First-principles data

At the harmonic transition-state theory on rev-vdW-DF2 level, the reaction MoI2* → MoI* + I* on Mo(110) (remark: this method missed its lab check on barriers) shows a log₁₀(k_−1/s⁻¹), reverse step, per site with θ = 1 for each reacting adsorbate, T = 300 °C of 7.9. According to harmonic transition-state theory on rev-vdW-DF2, CH$_{3}$C_ads → CH$_{2}$C_ads + H_ads on silicon-terminated tetragonal MoSi$_{2}$(112) (remark: this method missed its lab check on barriers; the surface itself rearranges) has a log₁₀(k_−1/s⁻¹), reverse step, per site with θ = 1 for each reacting adsorbate, T = 300 °C of 3.6. According to harmonic transition-state theory on RPBE//rev-vdW-DF2, the reaction Al(CH3)3Cl* + RuCl3* → Al(CH3)2Cl* + Ru(CH3)Cl3* on Ru(0001) (remark: the barrier may be far too high, as the path may not begin at the reactant's lowest pose; the path may not begin at the reactant's pose; only an estimate, as no saddle converged) has a log₁₀(k_−1/s⁻¹), reverse step, per site with θ = 1 for each reacting adsorbate, T = 300 °C of 4.1. According to harmonic transition-state theory on optB88-vdW//rev-vdW-DF2, the reaction SiI* → I* + Si* on Si-terminated C54-TiSi2(111) (remark: the same calculation in rev-vdW-DF2 missed its lab check on barriers; the surface itself rearranges; the saddle is mainly another motion than the bond's breaking) has a log₁₀(k_−1/s⁻¹), reverse step, per site with θ = 1 for each reacting adsorbate, T = 300 °C of 7.1.